1. GaAlNAs in R3m: PBEsol electron-phonon resistivity at 300 K 48 μΩ-cm